First-principles data

[ωB97M(2)//PBE0-D3(BJ)] gas-phase reaction In(allyl)Me2 → InMe2 + allyl (remark: not checked against measurements): enthalpy of bond dissociation at 298 K = 209.5 kJ/mol
[ωB97M(2)//PBE0-D3(BJ)] gas-phase reaction BiCl2(NCO) → BiCl2 + NCO (remark: not checked against measurements): enthalpy of bond dissociation at 298 K = 291.7 kJ/mol
[ωB97M-V//PBE0-D3(BJ) in PySCF] gas-phase reaction Ti(OMe)4(NH3) → Ti(OMe)4 + NH3 (remark: not checked against measurements): enthalpy of bond dissociation at 298 K = 44.0 kJ/mol
[CCSD(T)//PBE0-D3(BJ)] gas-phase reaction SeH(OMe) → SeH + OMe (remark: not checked against measurements): enthalpy of bond dissociation at 298 K = 213.8 kJ/mol
[r²SCAN-D4//PBE0-D3(BJ)] gas-phase reaction SnCl2(NMe2)2 → SnCl2(NMe2) + NMe2 (remark: not checked against measurements): enthalpy of bond dissociation at 298 K = 174.0 kJ/mol
[ωB97M(2)//PBE0-D3(BJ)] the gas-phase reaction Hf(NMe2)(OMe)3 → Hf(NMe2)(OMe)2 + OMe (remark: not checked against measurements): enthalpy of bond dissociation at 298 K = 485.4 kJ/mol
[PBE0-D3(BJ)] gas-phase reaction GeMe3(iPr) → GeMe3 + iPr: enthalpy of bond dissociation at 298 K = 293.3 kJ/mol, ΔS of reaction at T = 298 K and p = 1 bar = 192 J/(mol K)
[ωB97M(2)//PBE0-D3(BJ)] the gas-phase reaction Sn(SiH3)Cl3 → Sn(SiH3)Cl2 + Cl: enthalpy of bond dissociation at 298 K = 365.7 kJ/mol